Calculated properties

C₉H₈ClNO₃ [P1̄, #2], pressure: 6 GPa
functional: DFT (LDA)
theoretical lowest direct band-gap energy E_dir: 2.849 eV

Mn₆SiGeC₂ [I4̄2m, #121], +2% isotropic strain within the (001) plane
functional: DFT-r2SCAN
(001) out-of-plane strain: -0.760 %